Relaxed structures from a DFT study of an O vacancy near the interface of orthorhombic Hf0.5Zr0.5O2(100) on amorphous Al2O3

They can include metastable forms and reference structures, such as a clean host or a free molecule. Learned potentials proposed many of the starting structures, and made any amorphous part.

A reaction's end (Al54H2Hf25O180Zr25), relaxed in r2SCAN:
286
Lattice="11.3069 0 0 0.0483 11.343 0 0 0 24.4208" pbc="T T T"
O 7.103 3.956 0.028
O 6.184 1.592 0.076
O 8.612 6.116 0.149
O 3.611 8.183 0.117
O 7.513 8.694 0.111
O 4.477 10.775 0.09
O 1.37 3.399 0.169
O 4.685 4.481 0.217
O 10.075 10.074 0.376
O 8.98 2.17 0.499
O 11.119 6.443 0.509
O 1.802 10.979 0.527
Zr 6.42 11.096 0.932
Zr 1.909 1.641 1.139
Zr 8.86 4.248 1.14
Zr 4.137 6.387 1.054
Zr 11.1 8.312 1.225
Hf 1.07 5.066 1.42
Hf 9.873 0.612 1.544
Hf 5.537 3.042 1.453
Hf 7.545 7.213 1.497
Hf 3.248 9.735 1.463
O 3.786 1.82 1.797
O 8.165 10.946 1.958
O 10.647 4.037 2.066
O 1.548 8.595 2.061
O 5.928 6.161 2.219
O 9.44 7.92 2.412
O 0.412 1.135 2.496
O 7.309 3.41 2.549
O 2.796 5.638 2.527
O 5.09 10.214 2.466
O 6.067 1.217 2.694
O 3.866 8 2.73
O 1.631 3.395 2.782
O 8.37 5.671 2.787
O 10.573 10.273 2.858
O 0.374 6.409 3.089
O 7.094 8.538 3.101
O 2.645 10.945 3.12
O 9.394 1.76 3.213
O 4.876 3.935 3.211
Zr 4.354 0.646 3.72
Zr 8.8 9.662 3.703
Zr 11.146 2.894 3.78
Zr 2.116 7.434 3.787
Zr 6.59 5.133 3.862
Hf 7.56 1.847 4.068
Hf 3.073 4.09 4.111
Hf 9.88 6.378 4.066
Hf 5.328 8.664 4.085
Hf 0.804 10.903 4.098
O 3.178 2.026 4.624
O 0.946 8.867 4.64
O 7.717 11.121 4.619
O 10.007 4.346 4.653
O 5.441 6.624 4.686
O 0.15 1.285 5.134
O 2.414 5.83 5.126
O 9.219 8.104 5.087
O 4.69 10.4 5.123
O 6.944 3.536 5.179
O 5.805 1.311 5.369
O 1.315 3.557 5.407
O 8.097 5.842 5.371
O 3.558 8.138 5.379
O 10.37 10.379 5.435
O 8.848 2.026 5.825
O 4.355 4.3 5.832
O 11.132 6.574 5.802
O 6.629 8.861 5.799
O 2.09 11.088 5.836
Zr 1.957 1.795 6.41
Zr 8.758 4.093 6.408
Zr 4.236 6.377 6.408
Zr 11.018 8.64 6.403
Zr 6.516 10.913 6.391
Hf 9.991 0.625 6.727
Hf 5.503 2.886 6.741
Hf 0.973 5.157 6.72
Hf 7.777 7.434 6.705
Hf 3.27 9.71 6.743
O 6.096 6.267 7.237
O 3.794 1.726 7.299
O 10.594 3.99 7.296
O 1.55 8.591 7.286
O 8.326 10.832 7.309
O 0.465 1.119 7.748
O 2.744 5.667 7.706
O 7.272 3.418 7.756
O 9.536 7.961 7.764
O 5.062 10.212 7.805
O 6.157 1.165 8.04
O 8.469 5.68 7.977
O 3.916 7.968 8.001
O 10.661 10.214 8.038
O 1.621 3.4 8.06
O 0.389 6.303 8.438
O 7.181 8.521 8.447
O 9.413 1.779 8.487
O 4.909 3.994 8.481
O 2.697 10.821 8.502
Zr 6.648 5.172 9.005
Zr 2.133 7.404 9.013
Zr 4.398 0.602 9.056
Zr 11.116 2.886 9.062
Zr 8.857 9.727 9.088
Hf 9.898 6.407 9.344
Hf 0.833 10.843 9.306
Hf 7.618 1.869 9.416
Hf 3.11 4.027 9.36
Hf 5.404 8.603 9.4
O 5.392 6.554 9.808
O 3.202 1.992 9.948
O 0.951 8.838 9.913
O 10.063 4.38 9.99
O 7.727 11.192 9.971
O 2.472 5.753 10.23
O 0.191 1.213 10.328
O 7.042 3.606 10.339
O 9.324 8.131 10.423
O 8.076 5.914 10.541
O 4.769 10.355 10.512
O 10.318 10.456 10.643
O 5.748 1.374 10.726
O 1.312 3.517 10.746
O 3.558 8.088 10.661
O 6.815 8.913 11.002
O 11.154 6.634 11.133
O 8.892 2.026 11.179
O 4.394 4.242 11.206
O 2.136 10.955 11.189
Zr 1.875 1.593 11.544
Zr 4.163 6.285 11.608
Zr 8.622 4.182 11.66
Zr 11.073 8.772 11.658
Zr 6.551 10.881 11.713
Hf 0.81 5.11 11.917
Hf 7.923 7.441 11.971
Hf 3.419 9.583 12.089
Hf 10.019 0.642 12.193
Hf 5.316 2.742 12.231
O 5.944 6.863 12.327
O 10.456 4.161 12.66
O 2.433 5.92 12.709
O 1.568 8.57 12.729
O 8.473 10.688 12.728
O 3.4 2.025 12.796
O 0.395 1.691 12.968
O 7.075 3.407 12.968
O 8.31 5.719 13.097
O 11.144 10.379 13.116
O 6.11 0.93 13.226
O 9.723 8.088 13.173
O 5.228 9.822 13.189
O 3.861 7.745 13.434
H 0.283 6.506 13.755
O 7.408 8.273 13.824
O 9.417 2.018 13.918
Al 2.195 7.208 13.948
Al 5.661 7.822 13.883
O 2.881 10.453 13.898
Al 10.954 3.037 13.969
O 1.323 3.978 13.983
O 4.371 3.875 14.145
Al 8.715 9.489 14.104
Al 2.855 2.979 14.202
Al 1.212 9.937 14.184
Al 7.888 2.747 14.367
Al 7.668 5.779 14.744
O 5.906 6.114 14.783
Al 10.316 7.326 14.843
Al 6.4 0.32 14.85
Al 4.231 9.942 14.988
Al 4.413 5.256 15.197
O 1.489 8.366 15.215
O 2.654 5.897 15.319
O 7.794 10.551 15.272
O 8.053 4.167 15.417
O 10.049 9.063 15.437
O 6.985 1.811 15.501
O 5.312 8.545 15.482
O 2.318 2.156 15.561
O 10.773 3.916 15.619
Al 0.96 4.983 15.582
O 0.792 10.977 15.643
O 8.892 6.64 15.723
O 5.054 11.313 15.813
H 0.035 6.429 15.879
Al 1.651 0.928 16.495
O 3.226 9.856 16.486
Al 11.027 9.98 16.605
Al 9.321 4.015 16.662
O 4.423 4.928 16.947
Al 2.18 8.565 16.9
Al 6.134 8.155 16.994
Al 8.23 10.307 16.966
Al 7.305 1.981 17.196
O 9.056 2.344 17.266
O 1.274 5.042 17.39
O 6.645 6.467 17.411
O 7.866 8.64 17.356
O 9.829 10.928 17.457
Al 4.314 10.951 17.481
Al 2.953 5.62 17.641
O 0.477 1.429 17.739
Al 8.558 6.886 17.672
O 7.305 0.29 17.759
O 2.766 0.585 17.831
O 3.059 7.354 17.792
O 0.714 9.127 17.795
O 6.409 3.214 17.893
Al 5.947 4.866 17.886
O 5.323 9.396 17.922
O 8.931 5.078 18.002
Al 10.119 1.24 18.167
O 10.332 7.102 18.303
Al 0.231 5.81 18.638
O 5.041 0.269 18.991
Al 1.642 1.079 19.165
Al 0.043 8.312 19.311
O 3.157 5.356 19.416
Al 6.882 0.086 19.467
O 1.217 6.972 19.521
Al 4.983 9.222 19.612
O 5.867 4.949 19.652
O 7.963 6.823 19.721
O 10.16 2.071 19.764
O 1.658 2.833 19.765
O 10.816 4.698 19.79
Al 3.05 7.259 19.825
O 4.974 7.486 19.884
O 3.208 9.202 19.853
Al 9.013 5.132 19.96
O 0.521 11.183 19.964
O 8.711 0.138 20.086
O 9.827 8.902 20.129
O 6.766 1.624 20.346
O 4.433 2.826 20.316
O 8.104 3.68 20.312
Al 3.033 3.86 20.295
Al 6.293 6.466 20.34
Al 4.446 1.071 20.433
Al 0.049 3.162 20.413
Al 6.253 3.38 20.445
O 6.399 10 20.354
O 2.76 0.543 20.498
Al 8.562 1.946 20.64
Al 2.041 10.246 20.748
Al 10.23 10.595 20.654
O 0.823 8.932 20.97
Al 8.893 7.702 21.135
O 9.298 5.993 21.564
O 3.024 7.178 21.826
O 5 0.296 21.962
O 2.49 4.282 21.969
O 7.734 8.715 22.041
O 0.183 2.729 22.121
O 6.405 6.259 22.076
Al 6.323 10.292 22.103
O 6.192 3.528 22.262
O 8.703 2.056 22.407
O 0.453 6.346 22.438
Al 0.264 8.108 22.407
O 2.769 10.108 22.421
O 10.301 10.568 22.408
O 5.286 8.899 22.563
Al 2.112 5.898 22.657
Al 3.581 8.566 22.815
Al 1.754 2.964 22.925
O 9.859 7.989 22.895
Al 3.64 0.145 23.104
Al 6.58 7.783 23.113
Al 10.044 5.994 23.286
O 2.716 1.597 23.388
Al 7.241 2.497 23.362
Al 10.155 2.454 23.425
Al 6.035 4.984 23.397
Al 8.845 9.584 23.406
O 7.431 10.876 23.383
O 10.021 4.216 23.763
O 0.815 8.929 23.828
Al 0.248 10.674 23.818
O 11.138 1.091 24.232
O 5.91 6.686 24.331
O 2.406 5.838 24.384

A reaction's end (Al54H2Hf25O180Zr25), relaxed in HSE06:
286
Lattice="11.3069 0 0 0.0483 11.343 0 0 0 24.4208" pbc="T T T"
O 6.2 1.599 0.096
O 7.107 3.966 0.054
O 3.612 8.178 0.12
O 7.533 8.675 0.104
O 4.478 10.782 0.096
O 1.375 3.395 0.169
O 4.698 4.497 0.234
O 8.624 6.105 0.166
O 10.073 10.071 0.391
O 8.977 2.186 0.496
O 11.13 6.458 0.515
O 1.803 10.991 0.523
Zr 6.409 11.112 0.943
Zr 1.908 1.642 1.133
Zr 8.866 4.248 1.147
Zr 4.142 6.386 1.056
Zr 11.101 8.312 1.229
Hf 1.073 5.066 1.418
Hf 5.536 3.044 1.464
Hf 7.551 7.212 1.5
Hf 3.243 9.736 1.462
Hf 9.868 0.616 1.551
O 3.775 1.83 1.803
O 8.152 10.961 1.961
O 10.646 4.053 2.078
O 1.534 8.613 2.075
O 5.923 6.19 2.237
O 9.447 7.925 2.417
O 0.415 1.144 2.49
O 2.794 5.648 2.522
O 5.085 10.219 2.463
O 7.304 3.415 2.559
O 6.051 1.222 2.705
O 3.852 8.007 2.737
O 1.625 3.404 2.783
O 8.363 5.671 2.79
O 10.552 10.294 2.876
O 0.381 6.421 3.089
O 7.099 8.551 3.098
O 2.648 10.953 3.118
O 9.398 1.778 3.208
O 4.881 3.957 3.212
Zr 4.348 0.634 3.724
Zr 8.792 9.655 3.704
Zr 11.149 2.892 3.776
Zr 2.111 7.431 3.786
Zr 6.59 5.131 3.858
Hf 7.561 1.843 4.072
Hf 3.074 4.086 4.11
Hf 9.883 6.37 4.068
Hf 5.328 8.649 4.086
Hf 0.804 10.897 4.102
O 3.199 2.026 4.63
O 7.738 11.118 4.631
O 10.019 4.343 4.659
O 5.457 6.62 4.706
O 0.963 8.865 4.656
O 0.158 1.284 5.125
O 2.42 5.829 5.122
O 9.223 8.104 5.085
O 4.7 10.391 5.116
O 6.945 3.535 5.175
O 5.818 1.295 5.373
O 1.325 3.546 5.398
O 8.102 5.832 5.37
O 3.566 8.124 5.387
O 10.394 10.367 5.45
O 8.853 2.03 5.82
O 4.357 4.305 5.835
O 11.14 6.58 5.793
O 6.637 8.864 5.796
O 2.106 11.095 5.83
Zr 1.961 1.786 6.4
Zr 8.756 4.083 6.402
Zr 4.232 6.365 6.409
Zr 11.019 8.628 6.402
Zr 6.518 10.899 6.388
Hf 9.984 0.614 6.724
Hf 5.501 2.874 6.737
Hf 0.973 5.146 6.712
Hf 7.769 7.422 6.705
Hf 3.265 9.698 6.747
O 3.788 1.728 7.307
O 10.591 3.987 7.288
O 6.081 6.279 7.257
O 1.539 8.602 7.308
O 8.319 10.828 7.317
O 0.464 1.113 7.731
O 7.27 3.412 7.743
O 2.741 5.667 7.707
O 9.532 7.955 7.761
O 5.06 10.201 7.794
O 6.146 1.152 8.036
O 1.623 3.389 8.037
O 8.452 5.672 7.964
O 3.896 7.959 8.015
O 10.649 10.206 8.045
O 0.393 6.31 8.41
O 9.417 1.771 8.477
O 4.92 3.989 8.478
O 7.185 8.515 8.453
O 2.702 10.822 8.499
Zr 4.402 0.577 9.048
Zr 11.123 2.86 9.034
Zr 6.644 5.157 9
Zr 2.118 7.386 9.012
Zr 8.858 9.71 9.087
Hf 3.119 3.993 9.348
Hf 9.893 6.399 9.326
Hf 0.834 10.82 9.303
Hf 7.617 1.84 9.408
Hf 5.404 8.57 9.405
O 5.388 6.528 9.833
O 0.973 8.835 9.935
O 3.237 1.968 9.954
O 10.094 4.373 9.956
O 7.728 11.16 9.97
O 2.465 5.718 10.239
O 0.202 1.195 10.314
O 7.053 3.589 10.313
O 9.32 8.122 10.435
O 8.091 5.887 10.532
O 4.772 10.331 10.507
O 10.329 10.435 10.648
O 5.76 1.347 10.725
O 1.34 3.457 10.679
O 3.552 8.056 10.671
O 11.185 6.638 11.04
O 6.806 8.889 11.011
O 8.875 1.995 11.158
O 4.381 4.241 11.221
O 2.149 10.943 11.194
Zr 1.88 1.568 11.535
Zr 8.625 4.138 11.633
Zr 4.138 6.272 11.629
Zr 11.071 8.77 11.669
Zr 6.553 10.855 11.71
Hf 0.822 5.067 11.793
Hf 7.917 7.411 11.968
Hf 3.42 9.561 12.093
Hf 10.023 0.634 12.195
Hf 5.31 2.719 12.229
O 5.941 6.831 12.334
O 10.467 4.022 12.521
O 2.301 6.011 12.717
O 8.472 10.668 12.725
O 3.38 2.054 12.786
O 1.541 8.56 12.788
O 7.084 3.384 12.95
H 10.743 6.138 12.912
O 0.417 1.665 12.957
O 8.353 5.69 13.088
O 11.141 10.377 13.122
O 6.103 0.909 13.216
O 9.771 8.07 13.212
O 5.237 9.802 13.178
O 3.889 7.721 13.406
H 11.193 6.079 13.534
O 7.432 8.246 13.823
O 9.427 2.005 13.897
Al 10.967 3.028 13.936
O 1.295 4.019 13.927
Al 5.677 7.821 13.883
O 2.9 10.441 13.896
Al 2.276 7.238 14.038
O 4.362 3.893 14.127
Al 8.737 9.474 14.104
Al 2.825 3.025 14.186
Al 1.221 9.937 14.192
Al 7.911 2.753 14.357
Al 7.695 5.788 14.734
Al 6.424 0.32 14.842
O 5.939 6.117 14.796
Al 10.318 7.336 15.022
Al 4.241 9.961 15.005
Al 4.464 5.242 15.211
O 2.75 5.931 15.341
O 1.577 8.415 15.259
O 7.8 10.539 15.266
O 8.061 4.173 15.404
O 7.017 1.808 15.487
O 2.293 2.166 15.52
Al 0.829 5.137 15.481
O 5.303 8.546 15.482
O 10.035 9.096 15.49
O 10.75 3.915 15.582
O 0.805 10.993 15.644
O 8.849 6.654 15.793
O 5.081 11.327 15.811
Al 1.662 0.955 16.492
O 3.247 9.917 16.512
Al 11.038 10.026 16.626
Al 9.321 4.03 16.657
Al 2.207 8.631 16.944
O 4.423 4.921 16.955
Al 6.121 8.171 17.008
Al 8.237 10.311 16.964
Al 7.316 1.995 17.187
O 9.064 2.362 17.268
O 1.19 5.199 17.285
O 7.844 8.657 17.377
Al 2.918 5.666 17.536
O 6.612 6.488 17.464
O 9.825 10.95 17.472
Al 4.337 10.999 17.489
O 0.479 1.416 17.746
Al 8.521 6.896 17.715
O 7.316 0.304 17.761
O 2.786 0.644 17.828
O 3.07 7.388 17.8
O 0.722 9.169 17.814
O 6.428 3.24 17.865
Al 5.925 4.874 17.911
O 5.319 9.421 17.935
O 8.946 5.09 18.012
Al 10.118 1.258 18.175
O 10.32 7.146 18.281
Al 0.207 5.851 18.625
O 5.055 0.312 18.99
Al 1.645 1.084 19.167
O 3.108 5.352 19.341
Al 0.038 8.34 19.316
Al 6.881 0.104 19.471
O 1.202 6.998 19.515
Al 4.978 9.218 19.619
O 5.855 4.943 19.678
O 7.968 6.82 19.732
O 10.159 2.089 19.769
O 1.656 2.836 19.761
O 10.827 4.714 19.78
Al 3.041 7.254 19.793
O 4.972 7.484 19.89
O 3.206 9.203 19.855
Al 9.02 5.133 19.966
O 0.522 11.193 19.983
O 8.714 0.152 20.1
O 9.827 8.909 20.145
O 4.429 2.841 20.343
O 8.103 3.691 20.328
Al 3.028 3.879 20.267
Al 6.293 6.466 20.349
Al 4.446 1.083 20.442
O 6.769 1.638 20.359
Al 0.053 3.177 20.412
O 6.38 10.023 20.362
O 2.764 0.541 20.494
Al 6.254 3.387 20.486
Al 8.563 1.957 20.649
Al 10.23 10.602 20.669
Al 2.044 10.248 20.754
O 0.817 8.947 20.981
Al 8.899 7.704 21.15
O 9.308 5.996 21.568
O 3.022 7.178 21.823
O 4.991 0.304 21.972
O 2.482 4.294 21.951
O 7.732 8.721 22.038
O 0.186 2.745 22.122
O 6.411 6.263 22.087
Al 6.31 10.3 22.113
O 6.21 3.533 22.295
O 8.711 2.066 22.416
Al 0.26 8.119 22.414
O 2.773 10.104 22.425
O 10.29 10.564 22.423
O 0.455 6.36 22.45
O 5.287 8.898 22.571
Al 2.112 5.905 22.657
Al 3.584 8.56 22.814
Al 1.76 2.974 22.92
O 9.855 7.989 22.899
Al 3.632 0.145 23.111
Al 6.586 7.787 23.117
Al 10.05 6 23.294
O 2.711 1.601 23.391
Al 7.269 2.507 23.394
Al 10.164 2.465 23.429
Al 6.049 4.992 23.416
Al 8.838 9.582 23.412
O 7.412 10.866 23.405
O 10.029 4.223 23.78
O 0.804 8.936 23.841
Al 0.235 10.675 23.828
O 11.128 1.092 24.238
O 5.918 6.69 24.342
O 2.418 5.831 24.382

A reaction's end (Al54H2Hf25O180Zr25), relaxed in HSE06:
286
Lattice="11.3069 0 0 0.0483 11.343 0 0 0 24.4208" pbc="T T T"
O 7.103 3.96 0.05
O 6.192 1.595 0.092
O 3.611 8.172 0.124
O 7.535 8.662 0.097
O 4.473 10.776 0.092
O 1.368 3.381 0.179
O 4.693 4.492 0.23
O 8.622 6.096 0.166
O 10.071 10.059 0.39
O 8.966 2.178 0.49
O 11.127 6.447 0.512
O 1.796 10.982 0.523
Zr 6.404 11.112 0.941
Zr 1.909 1.629 1.139
Zr 8.863 4.243 1.146
Zr 4.142 6.382 1.058
Zr 11.101 8.298 1.226
Hf 1.072 5.061 1.423
Hf 9.865 0.611 1.549
Hf 5.535 3.045 1.464
Hf 7.552 7.208 1.499
Hf 3.241 9.733 1.464
O 3.774 1.83 1.805
O 8.148 10.959 1.955
O 10.642 4.052 2.077
O 1.533 8.614 2.072
O 5.923 6.187 2.232
O 9.446 7.926 2.416
O 0.411 1.147 2.49
O 2.794 5.649 2.524
O 5.082 10.224 2.462
O 7.303 3.419 2.557
O 6.051 1.226 2.706
O 3.852 8.011 2.736
O 1.62 3.409 2.793
O 8.363 5.672 2.792
O 10.544 10.303 2.878
O 0.378 6.428 3.084
O 7.096 8.554 3.09
O 2.646 10.963 3.111
O 9.395 1.783 3.203
O 4.879 3.96 3.209
Zr 4.345 0.644 3.723
Zr 8.785 9.66 3.701
Zr 11.144 2.897 3.778
Zr 2.11 7.439 3.785
Zr 6.588 5.138 3.859
Hf 7.561 1.852 4.073
Hf 3.074 4.095 4.114
Hf 9.883 6.38 4.069
Hf 5.328 8.661 4.084
Hf 0.8 10.906 4.101
O 3.2 2.036 4.632
O 0.962 8.876 4.649
O 7.74 11.129 4.628
O 10.027 4.354 4.663
O 5.46 6.632 4.698
O 0.159 1.296 5.125
O 2.421 5.84 5.117
O 9.225 8.116 5.083
O 4.7 10.404 5.114
O 6.948 3.546 5.174
O 5.821 1.307 5.378
O 1.328 3.557 5.413
O 8.107 5.843 5.371
O 3.568 8.137 5.381
O 10.398 10.382 5.453
O 8.861 2.046 5.817
O 4.364 4.319 5.829
O 11.142 6.593 5.796
O 6.642 8.879 5.789
O 2.107 11.11 5.826
Zr 1.96 1.798 6.405
Zr 8.759 4.097 6.403
Zr 4.239 6.38 6.404
Zr 11.021 8.643 6.403
Zr 6.521 10.912 6.389
Hf 9.991 0.632 6.726
Hf 5.502 2.891 6.739
Hf 0.972 5.162 6.717
Hf 7.777 7.438 6.703
Hf 3.269 9.715 6.74
O 6.092 6.29 7.244
O 3.787 1.749 7.31
O 10.588 4.012 7.302
O 1.544 8.618 7.297
O 8.322 10.855 7.318
O 0.467 1.133 7.733
O 7.271 3.431 7.74
O 2.741 5.688 7.691
O 9.537 7.973 7.758
O 5.061 10.227 7.793
O 6.147 1.175 8.044
O 8.463 5.691 7.971
O 3.91 7.978 8
O 10.653 10.226 8.044
O 1.617 3.414 8.061
O 0.397 6.324 8.431
O 7.189 8.546 8.439
O 9.421 1.798 8.479
O 4.917 4.013 8.475
O 2.705 10.84 8.494
Zr 4.398 0.606 9.05
Zr 11.119 2.892 9.05
Zr 6.652 5.174 8.995
Zr 2.135 7.407 9.004
Zr 8.861 9.73 9.083
Hf 9.901 6.408 9.341
Hf 0.839 10.84 9.302
Hf 7.624 1.865 9.412
Hf 3.117 4.025 9.358
Hf 5.408 8.602 9.395
O 5.412 6.559 9.81
O 0.967 8.843 9.922
O 3.221 1.998 9.957
O 10.084 4.387 9.992
O 7.743 11.191 9.981
O 2.498 5.763 10.212
O 0.21 1.223 10.303
O 7.074 3.614 10.311
O 9.327 8.138 10.416
O 8.091 5.91 10.531
O 4.778 10.362 10.502
O 10.333 10.454 10.642
O 5.761 1.374 10.727
O 1.324 3.525 10.739
O 3.571 8.09 10.654
O 6.813 8.918 10.998
O 11.161 6.644 11.123
O 8.905 2.034 11.169
O 4.408 4.25 11.21
O 2.146 10.973 11.186
Zr 1.87 1.603 11.528
Zr 8.624 4.176 11.645
Zr 4.164 6.29 11.595
Zr 11.073 8.77 11.651
Zr 6.548 10.876 11.704
Hf 0.805 5.113 11.912
Hf 7.913 7.434 11.961
Hf 3.415 9.582 12.085
Hf 10.017 0.638 12.191
Hf 5.301 2.73 12.238
O 5.936 6.864 12.323
O 10.451 4.169 12.652
O 2.438 5.921 12.691
O 1.564 8.57 12.723
O 8.466 10.69 12.728
O 3.381 2.031 12.791
O 0.391 1.698 12.943
O 7.079 3.386 12.946
O 8.296 5.708 13.079
O 11.145 10.371 13.108
O 6.097 0.915 13.218
O 9.721 8.084 13.163
O 5.226 9.818 13.179
O 3.858 7.744 13.422
H 0.289 6.496 13.742
O 7.407 8.263 13.815
O 9.424 2.016 13.905
Al 2.195 7.202 13.937
Al 5.657 7.816 13.876
O 2.88 10.436 13.899
Al 10.953 3.042 13.954
O 1.319 3.979 13.976
Al 8.708 9.482 14.096
Al 2.841 2.971 14.206
O 4.361 3.857 14.161
Al 1.209 9.922 14.179
Al 7.892 2.736 14.35
Al 7.66 5.769 14.726
Al 6.396 0.304 14.841
O 5.898 6.103 14.777
Al 10.3 7.326 14.833
Al 4.228 9.926 14.986
Al 4.405 5.248 15.198
O 1.486 8.355 15.208
O 2.648 5.893 15.305
O 7.786 10.534 15.268
O 8.055 4.157 15.396
O 10.041 9.057 15.427
O 7.001 1.79 15.484
O 5.313 8.534 15.478
O 2.293 2.14 15.553
O 10.77 3.921 15.605
Al 0.953 4.989 15.568
O 0.793 10.959 15.642
O 8.883 6.629 15.71
O 5.053 11.297 15.809
H 11.33 6.435 15.87
Al 1.647 0.91 16.495
O 3.229 9.839 16.487
Al 9.316 4.012 16.646
Al 11.022 9.966 16.599
O 4.414 4.936 16.949
Al 2.173 8.554 16.894
Al 6.136 8.149 16.99
Al 8.227 10.299 16.96
Al 7.312 1.976 17.18
O 9.062 2.34 17.255
O 1.266 5.048 17.378
O 6.642 6.463 17.416
O 7.864 8.632 17.351
O 9.826 10.918 17.449
Al 4.314 10.938 17.479
Al 2.943 5.616 17.649
O 0.476 1.401 17.746
Al 8.554 6.872 17.665
O 7.314 0.288 17.76
O 2.764 0.57 17.828
O 6.415 3.221 17.843
O 3.047 7.347 17.796
O 0.704 9.11 17.789
Al 5.942 4.862 17.884
O 5.324 9.385 17.927
O 8.936 5.071 17.991
Al 10.114 1.23 18.161
O 10.324 7.093 18.307
Al 0.221 5.801 18.634
O 5.042 0.271 18.981
Al 1.64 1.057 19.167
Al 0.039 8.3 19.312
O 3.146 5.34 19.42
Al 6.875 0.083 19.466
O 1.209 6.959 19.52
Al 4.982 9.2 19.616
O 5.869 4.927 19.653
O 7.961 6.802 19.728
O 10.156 2.056 19.761
O 1.657 2.812 19.772
O 10.814 4.681 19.781
Al 3.042 7.248 19.83
O 4.973 7.466 19.887
O 3.211 9.182 19.862
Al 9.013 5.123 19.957
O 0.521 11.165 19.978
O 8.707 0.128 20.094
O 9.83 8.887 20.137
O 6.764 1.622 20.343
O 4.431 2.817 20.341
O 8.103 3.672 20.314
Al 3.027 3.845 20.304
Al 6.293 6.446 20.344
Al 4.446 1.058 20.432
Al 0.045 3.146 20.41
O 6.382 10.003 20.36
O 2.762 0.521 20.493
Al 6.255 3.373 20.476
Al 8.558 1.937 20.641
Al 10.226 10.58 20.662
Al 2.042 10.228 20.753
O 0.823 8.917 20.973
Al 8.893 7.688 21.14
O 9.305 5.982 21.563
O 3.021 7.166 21.833
O 4.99 0.288 21.965
O 2.477 4.272 21.974
O 7.732 8.708 22.033
O 0.176 2.724 22.123
O 6.405 6.249 22.082
Al 6.311 10.284 22.111
O 6.21 3.523 22.286
O 8.704 2.051 22.409
O 0.453 6.345 22.449
Al 0.256 8.105 22.413
O 2.769 10.092 22.425
O 10.291 10.546 22.416
O 5.286 8.885 22.569
Al 2.108 5.891 22.666
Al 3.583 8.553 22.82
Al 1.744 2.955 22.932
O 9.852 7.973 22.896
Al 3.629 0.136 23.104
Al 6.586 7.774 23.112
Al 10.046 5.988 23.29
O 2.704 1.587 23.393
Al 7.267 2.499 23.393
Al 10.152 2.453 23.426
Al 6.044 4.983 23.413
Al 8.836 9.567 23.41
O 7.409 10.854 23.403
O 10.022 4.211 23.776
O 0.802 8.924 23.837
Al 0.231 10.663 23.827
O 11.118 1.081 24.236
O 5.916 6.681 24.337
O 2.415 5.824 24.388
